Calculated properties

compound	symmetry	case	functional	result
monoclinic HfO₂	P2₁/c, no. 14	Ba_Hf center, spin-polarized, total moment 1 μB at charge state +1 and 0 μB at charge state 0	DD-r2SCAN	configuration coordinate displacement ΔQ for the +1/0 transition 2.98 amu^½ Å; max. atomic displacement, +1/0 0.29 Å
beta-Si₃N₄	P6₃/m, no. 176	V_Si center, spin-polarized, total moment 1 μB at charge state -1 and 0 μB at charge state -2	HSE06	configuration coordinate displacement ΔQ for the -1/-2 transition 1.48 amu^½ Å; max. atomic displacement, -1/-2 0.26 Å